According to r2SCAN, Mg2GeSe4 [Pnma] has an energy of cohesion of 3.48 eV atom⁻¹.
At the r2SCAN level, Ag2CrO4 [Pnma] shows an energy of cohesion of 4.10 eV atom⁻¹.
According to r2SCAN+rVV10, C15 Al$_2$Lu has an energy of cohesion of 4.57 eV atom⁻¹.
According to RPA, LuNi [Pnma] (on the r2SCAN structure) has an energy of cohesion of 4.60 eV atom⁻¹.
According to r2SCAN, monoclinic cadmium metasilicate has an energy of cohesion of 5.19 eV atom⁻¹.
According to r2SCAN+rVV10, CuRbS$_3$Zr [Cmcm] has an energy of cohesion of 4.87 eV atom⁻¹.
At the r2SCAN+rVV10 level, Na7Co2O6 [C2/c] shows an energy of cohesion of 3.79 eV atom⁻¹.
At the r2SCAN level, sodium peroxide [P$\bar{6}$2m] shows an energy of cohesion of 3.16 eV atom⁻¹.
At the r2SCAN level, berndtite (tin disulfide) [P$\bar{3}$m1] shows an energy of cohesion of 3.52 eV atom⁻¹. In the lab, it shows a cohesive energy of 3.49 eV per atom (heats of formation).
According to r2SCAN, γ-silver(I) tungstate [Fd$\bar{3}$m] has an energy of cohesion of 4.96 eV atom⁻¹.
According to r2SCAN+rVV10, Bi2CdS4 [C2/m] has an energy of cohesion of 3.23 eV atom⁻¹.
At the r2SCAN level, skutterudite LaRu$_4$Sb$_{12}$ shows an energy of cohesion of 3.91 eV atom⁻¹.
At the r2SCAN level, BPt$_2$ [P6$_3$/mmc] shows an energy of cohesion of 6.02 eV atom⁻¹.
According to r2SCAN, rhombohedral bismuth has an energy of cohesion of 2.28 eV atom⁻¹. Experimentally, it has a cohesive energy of 207.1 kJ/mol (atomisation enthalpy at 298 K).
According to r2SCAN, IrNb$_3$ [Pm$\bar{3}$n] has an energy of cohesion of 7.09 eV atom⁻¹.
At the r2SCAN+rVV10 level, rock-salt HfC [Fm-3m] shows an energy of cohesion of 8.32 eV atom⁻¹. When it is measured, the cohesive energy is 1510 kJ/mol (B1).
At the r2SCAN level, half-Heusler titanium nickel tin [F$\bar{4}$3m] shows an energy of cohesion of 4.75 eV atom⁻¹.
According to RPA, Heusler Pd2HfAl [Fm-3m] (on the r2SCAN structure) has an energy of cohesion of 5.00 eV atom⁻¹.
According to r2SCAN+rVV10, ruthenium(IV) oxide [P4$_2$/mnm] has an energy of cohesion of 5.37 eV atom⁻¹. When it is measured, the cohesive energy is 5.02 eV per atom (heats of formation).
According to r2SCAN+rVV10, galenobismutite (Bi$_2$PbS$_4$) has an energy of cohesion of 3.45 eV atom⁻¹.
According to r2SCAN+rVV10, potassium sulphide [Fm$\bar{3}$m] has an energy of cohesion of 2.91 eV atom⁻¹. Experiment gives it a cohesive energy of 199.9 kcal/mol (experimental atomization energy per formula unit).
At the r2SCAN+rVV10 level, smithsonite (zinc carbonate) [R$\bar{3}$c] shows an energy of cohesion of 5.21 eV atom⁻¹.
According to r2SCAN, Ba3Sr2Ti5O15 [C2/m] has an energy of cohesion of 6.43 eV atom⁻¹.
At the r2SCAN level, Pb3Bi(PO4)3 [Cc] shows an energy of cohesion of 4.95 eV atom⁻¹.
At the r2SCAN level, NbS2Cl2 [C2/m] shows an energy of cohesion of 4.20 eV atom⁻¹.
According to r2SCAN, ZnB12O14(OH)10 [P21/c] has an energy of cohesion of 5.62 eV atom⁻¹.
At the RPA level, B2 YRh [Pm-3m] (on the r2SCAN structure) shows an energy of cohesion of 5.81 eV atom⁻¹.
According to r2SCAN+rVV10, zinc disulfide [Pa$\bar{3}$] has an energy of cohesion of 3.15 eV atom⁻¹.
According to r2SCAN, MoO$_7$SeZn$_2$ [P2$_1$] has an energy of cohesion of 4.42 eV atom⁻¹.
At the r2SCAN+rVV10 level, Ba2B6O9(OH)4 [P21] shows an energy of cohesion of 6.02 eV atom⁻¹.
At the r2SCAN+rVV10 level, lutetium nitride [Fm$\bar{3}$m] shows an energy of cohesion of 6.85 eV atom⁻¹.
At the diffusion Monte Carlo level, rock salt silver bromide [Fm$\bar{3}$m] (structure from r2SCAN relaxation) shows an energy of cohesion of 2.58 eV atom⁻¹. Experiment gives it a cohesive energy of 118.7 kcal/mol (NaCl type).